Computed values

r²SCAN+rVV10 gives the (11-20) surface of rhombohedral Al1 In1 S4 Zn1 (R3m, no. 160) (9.9 Å slab) a conduction band minimum below the vacuum level of 4.31 eV.